PBE0-D3(BJ) on r²SCAN+rVV10 geometries predicts that one HCl molecule in phosphosilicate glass with one P to eight Si (modelled as Si32P4O74) (at one cell's bottleneck, in a ring of 8 Si, 2 P and 10 O atoms, centred 2.03 Å from the nearest atom of the undisturbed glass, closest contact H to O 1.36 Å) (remark: not checked against measurements; the glass is a bond-switching model; for the intact gas, which may also react with the glass) has a bottleneck energy of the easiest permeation path through the glass, relative to the permeant in vacuum of 0.60 eV and a diffusion barrier (highest point on the lowest-barrier path through the glass, relative to the lowest-energy site) of 1.07 eV.